Simulation summary

C(Si)-Cl(i) in Si (charge -1, Cs but nearly C3v symmetry, local vibrational mode: the 3rd highest of 3, mainly a stretch of Si-Cl) was studied in RPBE at r2SCAN's lattice, where its harmonic vibrational frequency (64-site supercell, single k-point) equals 527 1/cm. C(Si)-C(Si) in β-Si3N4 (charge -4, C1 but nearly Cs symmetry, local vibrational mode: the 2nd highest of 5 found about its light atoms) was studied in RPBE at r2SCAN's lattice (remark: the structure may be metastable in r2SCAN; further local modes may be missing), where its harmonic vibrational frequency equals 1402 1/cm. S on O's site next to Sr on Hf's site in monoclinic HfO2 (P21/c) (charge +4, at a 3-fold site of O, C1 symmetry, local vibrational mode: the 2nd highest of 3, mainly a stretch of O-S) was studied in PBEsol at r2SCAN's lattice (remark: its lab check passed, but had no case like this), where its harmonic vibrational frequency equals 870 1/cm. The band of the scissor of SiH2 bonded to I and O (one mode per cell) at the reacting site before the step O-SiH2I* + H2O → O-SiH2(OH)* + HI (earlier: SiH2I2 binds at O-H and loses I as HI) on (101)-oriented alpha-cristobalite SiO2 with 4.9 Q3 Si-OH surface sites per nm² (cell covering 1.6 square nanometres) was studied in GGA-PBEsol (remark: such values missed their lab check in r2SCAN+rVV10), where its harmonic frequency equals 910 1/cm. Within PBEsol at r2SCAN's lattice, Vac(O)-H(i) in θ-Al2O3 (C2/m) (charge -1, at a 3-fold site of O, Cs symmetry, local vibrational mode: the 2nd highest of 3) is found to have a harmonic vibrational frequency of 1640 1/cm.